Simulation summary

r²SCAN+rVV10 gives one H2O molecule on free-standing graphene with a divacancy whose 4 rim atoms are replaced by O a zero-point correction to the energy relative to the free gas (at the transition state for passing through) of 0.148 eV.
r²SCAN gives a Zn atom (bonded to 4 O at 1.94 to 2.03 Å) in amorphous In-Ga-Zn-O (In:Ga:Zn = 1:3:6) (melt-quench model no. 3, without defects) (remark: such values missed their lab check; a learned potential made the glass) a quadrupole coupling C_Q of ⁶⁷Zn of 14.3 MHz and a field-gradient asymmetry η of 0.75.
r²SCAN on r²SCAN+rVV10 geometries gives free-standing rs-GaN(100) (bulk space group Fm-3m, thickness of 8 cation layers) (without adsorbed species) (remark: not checked against measurements) a surface energy (mean of both faces) of 1.09 J/m², an energy relative to the bulk wurtzite (P63mc) phase of 1081.1 meV per cation, an energy of the crystal that it was cut from relative to the bulk wurtzite (P63mc) phase of 929.5 meV per cation and a magnitude of the difference between its faces' vacuum levels of 0.00 eV.
r²SCAN-D4//ωB97X-D3(BJ) gives the gas-phase dissociative electron attachment e⁻ + CrCl4 → CrCl3⁻ + Cl (remark: not checked against measurements) a thermochemical threshold energy at 0 K of -0.31 eV.
HSE06 on r²SCAN geometries gives an In atom (neighbours O at 2.07, 2.10, 2.13, 2.18 and 2.29 Å; nearest metal In at 3.13 Å; 2.34 Å from the defect) at an O vacancy (charge +2; the missing O was bonded to 4 In; nearest metals In at 1.8 Å, In at 2.3 Å, In at 2.7 Å, In at 2.7 Å and In at 3.4 Å) in non-crystalline In-Zn oxide of metal composition In:Zn = 1:1 (remark: such values missed their lab check, which had only other elements; a learned potential made the glass; the structure isn't a minimum in HSE06; includes a lasting rearrangement of the glass) a quadrupole coupling C_Q of ¹¹⁵In of -186 MHz and a field-gradient asymmetry η of 0.54.
rev-vdW-DF2 with HSE06 band edges gives Ti on Ga's site in CuAu-ordered GaAlAs2 (space group P-4m2) (an ordered alloy, with the pure elements as reservoirs) (remark: not checked against measurements) a formation energy with Fermi level in mid gap of 0.69 eV and a most stable charge with Fermi level in mid gap of 0.00 e.
LDA predicts that a bilayer of α-In2Se3 (fourfold side up) on α-In2Se3 (fourfold side down) sliding from AbBcA BaCcB to AbBcA CbAaC stacking (at -4% biaxial strain, sites lettered from the bottom, anions in capitals) (remark: not checked against measurements) has a 2D elastic constant C11 of one layer of 90.8 N/m and a 2D elastic constant C12 of one layer of 42.9 N/m.
r²SCAN+rVV10 gives a surface Si atom (bonded to 4 O, and to O of the adsorbate; 1.5 Å below the adsorbate-free surface's top heavy atom) beside intact adsorbed butanal on dried non-crystalline SiO₂ with strained, surface-exposed Si and free OH at an areal density of 1.4 nm⁻² (θ = 0.69 nm⁻²) (remark: one small patch, and a learned potential made the glass; the surface is metastable, as it has a lower form; at best metastable, as a reacted form is lower) a shortest bond length Si-O of 1.69 Å, a longest bond length Si-O of 1.74 Å and a bond length Si-O (to the adsorbate) of 1.84 Å.
detailed balance with unit sticking on optB88-vdW//rev-vdW-DF2 gives CH₃C(CH₂)NH₂ bound to the (001) face of β-Mo₂N terminated by both molybdenum and nitrogen (remark: the same calculation in rev-vdW-DF2 missed its lab check on binding energies) a log10 of the desorption rate constant in s⁻¹ (200 °C) of -4.1, a log10 of the desorption rate constant in s⁻¹ (300 °C) of -0.1 and a log10 of the desorption rate constant in s⁻¹ (400 °C) of 2.6.
B2GP-PLYP-D3(BJ)//ωB97X-D3(BJ) gives gaseous CoHCl2 (name: dichlorohydridocobalt) (remark: not checked against measurements; not a one-electron transition, so may not be a spectrum's first strong band) an anion vertical detachment energy of 4.36 eV.
LDA gives polar orthorhombic (Pca21) ZrO2 with Mo on 12.5% of the cation sites and compensating vacancies on 6.25% of the cation sites (stress-free, one quasi-random Zr26Mo4O64 cell) (remark: not checked against measurements; uncertain, as one strain is very soft) a Hill bulk modulus of 172 GPa and a Hill shear modulus of 78 GPa.
scalar-relativistic ωB97M-V predicts that an isolated neutral Ag–Hf atom pair (lowest electronic state found, relative to the separated-atom limit) (remark: not checked against measurements; lacks spin-orbit coupling, which matters here) has an interaction energy (1.8 Å apart) of 6.638 eV, an interaction energy (2 Å apart) of 2.259 eV, an interaction energy (2.2 Å apart) of 0.192 eV and an interaction energy (2.4 Å apart) of -0.767 eV.
PBEsol ΔSCF on r²SCAN+rVV10 geometries gives an Al atom (in CH3Al; bonded to C, and to 3 Si of the surface) of reacted AlHMe2 (split into CH4Al (on Si) and CH3 (on Si)) on bare Si(100), with buckled dimers (p(2×2)) (coverage 0.85 per nm²) (remark: its lab check passed, but had no case like this; its calibration, in a metal, may not carry over; other products may be lower) a core-level Al 2p3/2 binding energy (from the vacuum level of the adsorbate-free surface, calibrated to one measured line) of 78.40 eV.
non-spin-polarized r²SCAN+rVV10//rev-vdW-DF2 in VASP predicts that the reaction AlH(CH3)* → Al(CH3)* + H* on CoAl(110) (remark: the same calculation in rev-vdW-DF2 missed its lab check; these minima needn't be the lowest) has a forward barrier from the local minimum just before the transition state of 0.035 eV and a reverse barrier from the local minimum just after the transition state of 0.129 eV.
RPBE ΔSCF on r²SCAN+rVV10 geometries predicts that a surface Mo atom (bonded to 14 Mo; 2.1 Å below the surface's top heavy atom; one of 16 alike) of bare Mo(110) has a core-level Mo 3d5/2 binding energy (from the Fermi level, calibrated to one measured line) of 228.02 eV and a core-level Mo 3d5/2 binding-energy shift (relative to the substrate's own line) of 0.12 eV.
r²SCAN+rVV10 predicts that the reaction triazole → C2H2N3* + H* (by N-H scission; triazole = 1,2,4-triazole) on amorphous Al2O3 with 7.2 OH per nm² (1.11 nm² cell) (remark: not checked against measurements; one patch of a glass that a learned potential made; other bonds change too; the slab has a lower form) has a reaction energy (from the separated reactants to the adsorbed products) of -1.04 eV.
GGA-PBEsol predicts that the noncentrosymmetric orthorhombic Pca2₁ polymorph of HfO₂ ((111) film, ε_xx = ε_yy = 0%) (remark: not checked against measurements) has a theoretical band gap of 4.38 eV.
PBE0-D3(BJ)/SMD//B3LYP-D4 with no outer waters gives the aqueous conversion of [TiF(H2O)5]³⁺ (octahedral, singlet) to [TiF(H2O)7]³⁺ (dodecahedral, singlet) (balanced by liquid water) (remark: not checked against measurements) a standard Gibbs energy change at 25 °C of 31.2 kJ/mol.
PBEsol on r²SCAN geometries gives the model's 2 Si atoms bonded to three O and one Mo in the amorphous SiO2 in a stack of Mo(110)/a-SiO₂/Mo(110) (+1.8 O/nm²) (remark: atoms' shifts narrowly missed their lab check; one small model of the interface; the stack has a lower, rebuilt form; the shift's zero is unsure by a few tenths of an eV; the frozen core made Si's shifts 12% too large in test molecules) a mean initial-state Si 2p binding-energy shift (relative to the mean line 3 to 5.5 Å from the metal in the amorphous SiO2) of -0.29 eV, a lowest initial-state Si 2p binding-energy shift (relative to the mean line 3 to 5.5 Å from the metal in the amorphous SiO2) of -0.50 eV and a highest initial-state Si 2p binding-energy shift (relative to the mean line 3 to 5.5 Å from the metal in the amorphous SiO2) of -0.08 eV.
rev-vdW-DF2 gives one platinum atom incorporated on the silicon sublattice in the outermost plane of the silicon-terminated (111) face of NiSi₂ a height of Pt above the clean surface's top atoms of -0.17 Å, a displacement of Pt from the lattice site of 0.17 Å, a distance from Pt to the nearest Si of 2.47 Å, a distance from Pt to the nearest Ni of 2.48 Å, a Bader charge of Pt of -0.81 e and a largest displacement of a host atom of 0.19 Å.
r²SCAN+rVV10 gives SiMe3Cl adsorbed on bare wurtzite ZnO(10-10) (associative (non-dissociative) adsorption at 0.75 nm⁻²) (remark: not checked against measurements; at best metastable, as a reacted form is lower in r2SCAN+rVV10) an adsorption energy (negative if bound) of -0.96 eV.
HSE06 on r²SCAN geometries gives an O atom (bonded to 1 In, 1 Ga and 1 Zn at 1.82 to 2.10 Å) in amorphous In-Ga-Zn-O (In:Ga:Zn = 1:2:1) (melt-quench model no. 3, without defects) (remark: such values missed their lab check; a learned potential made the glass) a quadrupole coupling C_Q of ¹⁷O of 4.72 MHz.
r²SCAN gives oxygen vacancy (V_O) in a-Ga₂O₃ (realization no. 8 of the 180-atom cell) (remark: a learned potential made the glass; not checked against measurements) a long-range migration barrier from the deepest site (charge +2) of 1.39 eV.
harmonic transition-state theory on rev-vdW-DF2 predicts that the dissociation of adsorbed SiCl₃CH₃ into adsorbed SiCl₂CH₃ and Cl on W(110) (remark: this method missed its lab check on barriers) has a log10 of the forward rate constant in s⁻¹ (200 °C) of 10.5, a log10 of the forward rate constant in s⁻¹ (300 °C) of 10.8, a log10 of the forward rate constant in s⁻¹ (400 °C) of 11.0, a log10 of the backward rate constant in s⁻¹ (300 °C, per site at unit coverages) of -10.0 and a log10 of the reaction probability per collision from the gas (300 °C) of -0.4.
transition-state theory on RPBE with r²SCAN+rVV10's prefactor gives Ru adatom on bare WC(0001), W-terminated (remark: the same calculation in r2SCAN+rVV10 missed its lab check on barriers) a rate per path of hopping in the easiest direction (25 °C) of 61 s⁻¹, a rate per path of hopping in the easiest direction (100 °C) of 9200 s⁻¹, a rate per path of hopping in the easiest direction (250 °C) of 2.8e+06 s⁻¹ and a rate per path of hopping in the easiest direction (400 °C) of 6.6e+07 s⁻¹.
r²SCAN gives the Znᵢ defect in Cu₂O (space group Pn3̄m) (remark: the guest may have taken a host atom's site) a Bader charge of the Zn atom (defect charge +2) of 0.92 e.
r²SCAN+rVV10 gives the band of the bend of GeH bonded to Ge and two Si (2 modes per cell) at the reacting site before the step Si-H* + HfCl4 → Si-HfCl3* + HCl on Si₀.₅Ge₀.₅(100)-(2×1):H (one H bonded to each dimer atom) (A_cell = 1.2 nm²) (remark: one random arrangement of the alloy) a harmonic wavenumber of the band's lowest mode of 555 cm-1 and a harmonic wavenumber of the band's highest mode of 567 cm-1.
r²SCAN+rVV10 predicts that initially bare Ni(100), after adsorbing 16.7 S per nm² (0.96 nm² cell) (remark: a rebuilt layer, which a real surface needn't reach; from a provisional projection; its electronic state is in doubt) has a mean S-Ni ICOHP (added S bonded to 7 Ni, with at least one of those over 0.6 Å above it) of -1.91 eV and a mean S-Ni bond order ICOBI (added S bonded to 7 Ni, with at least one of those over 0.6 Å above it) of 0.24.
r²SCAN-D4//ωB97X-D3(BJ) predicts that the gas-phase electron–PH₂(SH) collision process yielding the PH(SH)⁺ fragment ion, a neutral H atom and 2 free electrons (remark: not checked against measurements) has a thermochemical threshold energy at 0 K of 11.32 eV.
r²SCAN-D4//ωB97X-D3(BJ) gives gaseous Rh(CO)(NO)⁺ (doublet, cation of: carbonyl(nitrosyl)rhodium) an electronic energy of the quartet relative to the doublet of 1.14 eV.
r²SCAN+rVV10//PBE0-D3(BJ) predicts that the gas-phase reaction SiH3N(CH3)2 → SiH3NCH3 + CH3 (remark: not checked against measurements) has a reaction enthalpy at 298 K of 319.2 kJ/mol.
PBEsol on rescaled r²SCAN geometries predicts that interstitial C paired with Ti substituting for Ru in Ru (space group P6₃/mmc) (96-site supercell, pair separation 3.34 Å, 3 common host neighbors, C coordinated by 6 Ru) (remark: not checked against measurements) has a binding energy (positive if they attract) of 0.165 eV.